* triclinic P2 S5 Se1 Zn2 (P$\bar{1}$), (001)-oriented surface: band alignment (HSE06, as a correction to r2SCAN+rVV10) CBM energy above the H⁺/H₂ level at pH 7 (HSE06) 0.64 eV, OER driving force of photogenerated holes at pH 7 from HSE06 1.23 eV, HSE06 limiting driving force for water splitting at pH 7 on the most stable surface 0.64 eV
* rhombohedral Bi2 O4 S1 Th1 (R$\bar{3}$m), (10$\bar{1}$4)-oriented surface, against: water: band alignment (HSE06, as a correction to r2SCAN+rVV10) CBM energy above the H⁺/H₂ level at pH 7 (HSE06) 1.36 eV, OER driving force of photogenerated holes at pH 7 from HSE06 0.46 eV, lesser of the available HER and OER overpotentials in neutral water at the HSE06 level 0.46 eV